Pt9AuCu2 in No. 123
functional: PBEsol
density of states N(E) averaged over approximately EF ± 0.4 eV: 0.901 states/eV per atom

MgY6Ru5 in No. 71
functional: rev-vdW-DF2
density of states N(E) averaged over approximately EF ± 0.4 eV: 0.639 states/eV per atom

Mn5NiS8 in No. 119, Mn-site Ti (6-fold site), 1 in 10
functional: optB88-vdW
density of states N(E) averaged over approximately EF ± 0.4 eV: 0.542 states/eV per atom
DOS spin polarization near EF: -43.27 %
M_tot per cell: 7.026 μ_B
largest atomic spin magnetic moment: 3.537 μ_B

TiRhPdCu in No. 47, neutral antisite Pd on the Ti sublattice, 32-atom cell
functional: r2SCAN
density of states N(E) averaged over approximately EF ± 0.4 eV: 0.371 states/eV per atom

La3YNi8 in No. 8, neutral vacancy on the Ni sublattice (site 4 of 4), 36-atom cell
functional: HSE06
density of states N(E) averaged over approximately EF ± 0.4 eV: 0.438 states/eV per atom

BaCuN in No. 131
functional: PBEsol
density of states N(E) averaged over approximately EF ± 0.4 eV: 0.313 states/eV per atom

Ba3CaIr2O9 in P-3m1
functional: HSE06
density of states N(E) averaged over approximately EF ± 0.4 eV: 0.134 states/eV per atom
DOS spin polarization near EF: -99.97 %
largest atomic spin magnetic moment: 0.990 μ_B

Pd3Tl2S2 in No. 166, neutral antisite S on the Tl sublattice (6-fold site), 28-atom cell
functional: HSE06
density of states N(E) averaged over approximately EF ± 0.4 eV: 0.370 states/eV per atom

Cu2ZnO4 in No. 141, Zn-site Cd, 1 in 4
functional: PBEsol
remark: not the ground state; doubtful: the moment doesn't fit the electron count, so bands are partly filled on this k-mesh
density of states N(E) averaged over approximately EF ± 0.4 eV: 0.556 states/eV per atom
DOS spin polarization near EF: 16.69 %
M_tot per cell: 13.14 μ_B
largest atomic spin magnetic moment: 0.806 μ_B

Pd3Ni3GeSi5 in No. 99, neutral vacancy on the Pd sublattice (next to 1 Ge and 5 Si), 48-atom cell
functional: optPBE-vdW
density of states N(E) averaged over approximately EF ± 0.4 eV: 0.316 states/eV per atom

TiZr2TaSe8 in C2/m
functional: r2SCAN
density of states N(E) averaged over approximately EF ± 0.4 eV: 0.356 states/eV per atom

Pt5Cu6Zn in No. 71, neutral antisite Cu on the Pt sublattice (site 2 of 3), 36-atom cell
functional: r2SCAN+D3(BJ)
remark: doubtful: the average over energy may be far from the value at the Fermi level itself, and can even change the other way
density of states N(E) averaged over approximately EF ± 0.4 eV: 0.506 states/eV per atom

Hf5ZrC3N3 in No. 38
functional: vdW-DF-cx
density of states N(E) averaged over approximately EF ± 0.4 eV: 0.226 states/eV per atom

Sn4Si2Ge5N in No. 1, middle pair
functional: PBEsol
remark: doubtful: it relaxed to a cell whose proportions differ from the given one's by over 8%
density of states N(E) averaged over approximately EF ± 0.4 eV: 0.250 states/eV per atom
pairwise interaction energy ΔE_int (positive = repulsive): -1.423 eV

CoNiAs in No. 189, neutral H at an interstitial site, 27-atom cell
functional: r2SCAN
density of states N(E) averaged over approximately EF ± 0.4 eV: 0.620 states/eV per atom

Ba2IrAgN in No. 123, neutral vacancy on the Ba sublattice, 30-atom cell
functional: HSE03
density of states N(E) averaged over approximately EF ± 0.4 eV: 0.353 states/eV per atom

Ta3Si2 in No. 127, Si-site Sn, 1 in 12
functional: SCAN+rVV10
density of states N(E) averaged over approximately EF ± 0.4 eV: 0.486 states/eV per atom

Si7C3Ge4 in No. 1, Si-site Bi (site 6 of 7), 1 in 14
functional: HISS
density of states N(E) averaged over approximately EF ± 0.4 eV: 0.071 states/eV per atom

Hf3Nb4C2N5 in No. 1, N-site P (site 3 of 5), 1 in 10
functional: r2SCAN+rVV10
remark: doubtful: the cells may differ in a second way, such as a distortion that only some of them made, so their differences needn't come from the stated change
density of states N(E) averaged over approximately EF ± 0.4 eV: 0.281 states/eV per atom

TaNbW4Mo2 in P-4m2
functional: r2SCAN
density of states N(E) averaged over approximately EF ± 0.4 eV: 0.409 states/eV per atom

SrCa2Pd2 in P4/mbm
functional: HSE06
density of states N(E) averaged over approximately EF ± 0.4 eV: 0.378 states/eV per atom

Hf3GeCN in P-3m1
functional: HSE06
density of states N(E) averaged over approximately EF ± 0.4 eV: 0.247 states/eV per atom
GH: 122.9 GPa
polycrystalline Young's modulus (Hill): 305.2 GPa
elastic modulus C11: 355.3 GPa
elastic modulus C12: 92.42 GPa
elastic modulus C13: 139.9 GPa

Co2CuSi2 in P4/mbm, Fe substituting for Co, 1 in 12
functional: HISS
density of states N(E) averaged over approximately EF ± 0.4 eV: 0.201 states/eV per atom

SrMg4AgZn2 in No. 166, Ag-site Cd, 1 in 4
functional: r2SCAN+D3(BJ)-ATM
density of states N(E) averaged over approximately EF ± 0.4 eV: 0.382 states/eV per atom

gupeiite (Fe3Si), Fe-site Pd (next to 8 Fe), 16.7% Pd
functional: LDA (VWN)
density of states N(E) averaged over approximately EF ± 0.4 eV: 0.944 states/eV per atom
DOS spin polarization near EF: -21.77 %
M_tot per cell: 10.01 μ_B
largest atomic spin magnetic moment: 2.016 μ_B

RuCo in No. 156, Co-site Ir (site 3 of 5), 20% Ir
functional: LDA
density of states N(E) averaged over approximately EF ± 0.4 eV: 1.172 states/eV per atom
DOS spin polarization near EF: -4.98 %
M_tot per cell: 4.43 μ_B
largest atomic spin magnetic moment: 1.355 μ_B

Y4Rh3Pd in P4/mmm, neutral Pd vacancy, 32-atom cell
functional: HISS
density of states N(E) averaged over approximately EF ± 0.4 eV: 0.422 states/eV per atom

Pt2GaSi in P21/m, neutral Si vacancy, 32-atom cell
functional: HSE06
density of states N(E) averaged over approximately EF ± 0.4 eV: 0.231 states/eV per atom

WMoSiGe3 in No. 38, neutral antisite W on the Mo sublattice, 36-atom cell
functional: HSE06
density of states N(E) averaged over approximately EF ± 0.4 eV: 0.112 states/eV per atom

WRuNi2 in No. 119, Ru-site Fe, 1 in 8
functional: r2SCAN
density of states N(E) averaged over approximately EF ± 0.4 eV: 0.896 states/eV per atom
DOS spin polarization near EF: -7.55 %
M_tot per cell: 2.566 μ_B
largest atomic spin magnetic moment: 2.591 μ_B

Sr2Au6AgZn in No. 12, neutral H at an interstitial site, 30-atom cell
functional: r2SCAN
density of states N(E) averaged over approximately EF ± 0.4 eV: 0.320 states/eV per atom

Cs3OsO4 in I4/mmm, neutral O vacancy, 32-atom cell
functional: WC
density of states N(E) averaged over approximately EF ± 0.4 eV: 0.378 states/eV per atom
DOS spin polarization near EF: 50.60 %
M_tot per cell: 5.863 μ_B
largest atomic spin magnetic moment: 1.190 μ_B